Within r2SCAN on r2SCAN+rVV10 geometries, a W atom (bonded to 6 F, and to O of the surface) of intact adsorbed WF6 on bare monoclinic HfO2(001) (coverage 0.95 per nm²) (remark: the surface is metastable, as it has a lower form; at best metastable, as a reacted form is lower; a bond of the surface opens; less sure, as electrons probably drifted into a level that the hole pulls down) is found to have a q_Bader(W) with the core hole (hole charge included) of 3.05 e and a Bader electrons gained by the adsorbate upon core-hole creation (overestimates the charge transfer) of 0.64.
Within r2SCAN on r2SCAN+rVV10 geometries, a surface W atom (bonded to H and 10 W, and to Se of the adsorbate; 0.1 Å above the adsorbate-free surface's top heavy atom) beside reacted H2Se (split into Se (on W) and 2 × H (on W)) on adsorbate-free W (110) facet (adsorbed at an areal density of 0.88/nm²) (remark: other products may be lower) is found to have a ground-state QTAIM charge of W of 0.25 e and a q_Bader(W) with the core hole (hole charge included) of -0.32 e.